Calculated properties

| crystal | space group | theory | remark | formation enthalpy [eV atom⁻¹] |
|---|---|---|---|---|
| Ta2NbO6 | P42/mnm | LDA | doubtful: it includes the strain energy of another functional's geometry | -3.0 |
| Hf3Te2Se4 | Pm, No. 6 | rev-vdW-DF2 | - | -1.2 |
| Ti3Mo | Fm-3m, No. 225 | r²SCAN | doubtful | 0.0 |
| MgHf2O5 | Cmcm, No. 63 | r²SCAN | - | -3.7 |